First-principles data

| Compound | Space group | Case | Functional | Remark | Result |
|---|---|---|---|---|---|
| Cs2PdTe2 | Pbam | neutral vacant Pd site (Vac_{Pd}), 30 atoms per supercell | DFT-PBEsol | doubtful: it relaxed to a cell whose proportions differ from the given one's by over 8% | theoretical largest eigenvalue gap in the neighborhood of the Fermi level 0.437 eV; theoretical E_LUMO − E_HOMO 0.030 eV |
| SrAu2AgZn2 | P-3m1 | (11-20) surface, 4.5 Å film | optPBE-vdW | doubtful | work function φ 3.96 eV |
| Rh5Al(110) slab | P4/mmm | thickness t = 7.7 Å | r²SCAN+SOC | doubtful: it includes the strain energy of another functional's geometry | surface energy γ 2.40 J/m2 |
| Al6Ge5 | R-3c | Pd substituting for Al, 1 in 24 | hybrid DFT (HSE06) | - | theoretical largest eigenvalue gap in the neighborhood of the Fermi level 0.214 eV; theoretical E_LUMO − E_HOMO 0.000 eV |